Ba4PdPt3Si4 (space group P1); r2SCAN meta-GGA; density 7.25 g/cm³; energy above competing phases 68 meV/atom; cohesive energy 4.94 eV/atom; states at Fermi level 0.36 per eV per atom
hexagonal TiVC₂ (space group P6₃/mmc); r2SCAN meta-GGA; density 5.37 g/cm³; energy above competing phases 85 meV/atom; cohesive energy 6.85 eV/atom; states at Fermi level 0.48 per eV per atom
Cs2SnTe4 (space group Pnma); DFT (PBEsol); density 5.31 g/cm³; energy above competing phases -7 meV/atom; vs expt.: Cs2SnTe4 (orthorhombic): density = 5.04 g/cm³ (single crystal, calculated from lattice parameters, X-ray)
monoclinic AuScW₂O₈ (space group C2/c); r2SCAN meta-GGA; density 8.10 g/cm³; energy above competing phases 68 meV/atom; cohesive energy 6.15 eV/atom
hexagonal SrIn₂As₂ (space group P6₃/mmc); r²SCAN+rVV10; density 5.52 g/cm³; energy above competing phases -60 meV/atom; cohesive energy 3.47 eV/atom
Nd2Ge3O9 (space group P-1); r2SCAN meta-GGA; density 6.35 g/cm³; energy above competing phases 4 meV/atom
CuZnPS4 (space group I-4); r2SCAN meta-GGA; density 3.43 g/cm³; energy above competing phases -18 meV/atom; cohesive energy 3.46 eV/atom
rhombohedral Ni₈IrAl₈Si₂ (space group R3̄m); DFT (PBEsol); density 6.69 g/cm³; energy above competing phases 28 meV/atom; states at Fermi level 0.28 per eV per atom
hexagonal NaAg₃Ge₂O₆ (space group P6₃/mcm); r2SCAN meta-GGA; density 6.70 g/cm³; energy above competing phases 7 meV/atom; cohesive energy 4.13 eV/atom
2H-BaCoO3 (space group P63/mmc); r²SCAN+U; density 6.13 g/cm³; energy above competing phases -28 meV/atom; vs expt.: density = 6.1 g/cm³ (BaNiO3 type)
Ru5Al7Si (space group I4mm); r2SCAN meta-GGA; density 6.89 g/cm³; energy above competing phases 41 meV/atom; cohesive energy 5.44 eV/atom; states at Fermi level 0.17 per eV per atom
orthorhombic Fe₅Al₃ (space group Pmmm); r2SCAN meta-GGA; density 5.98 g/cm³; cohesive energy 4.45 eV/atom; states at Fermi level 0.489 per eV per atom
monoclinic CsTa₅W₁₀SnSb₂ (space group C2/m); r²SCAN+rVV10; density 14.22 g/cm³; energy above competing phases 62 meV/atom; cohesive energy 7.24 eV/atom; states at Fermi level 0.39 per eV per atom
trigonal CsPaSb₂ (space group P3̄m1); r²SCAN+rVV10; density 6.32 g/cm³; energy above competing phases 76 meV/atom; cohesive energy 3.87 eV/atom
orthorhombic Ba₄SrNiBi₂ (space group Pbam); r²SCAN+rVV10; density 5.88 g/cm³; energy above competing phases 69 meV/atom; cohesive energy 3.31 eV/atom; states at Fermi level 0.39 per eV per atom
MgBe2Te3 (space group Cmc21); r²SCAN+rVV10; density 4.58 g/cm³; energy above competing phases 34 meV/atom; cohesive energy 3.47 eV/atom